Calculated properties

HSEsol predicts that tetragonal AuAlSe2 (I-42d, tetragonal) has a theoretical smallest direct gap of 0.998 eV and a hole mass (harmonic mean over directions) of 0.287 m_e.
HSE06 gives Ta2CoAl3 (P63/mmc) a theoretical band gap of 0.00 eV.
optB88-vdW predicts that monoclinic Sr2WTiO6 (C2/m, monoclinic) (remark: doubtful: it includes the strain energy of another functional's geometry) has an energy of formation of -3.12 eV per atom.
r2SCAN gives hexagonal Zr3Ru3GeSi2 (P-62m, hexagonal) a theoretical band gap of 0.00 eV.